1. K3BiTe4 (I-43m, #217), constrained to the K3SbTe4 lattice: r2SCAN meta-GGA average nearest-neighbour interatomic distance 3.106 Å, average distance from the Bi site to its 4 nearest neighbors 2.858 Å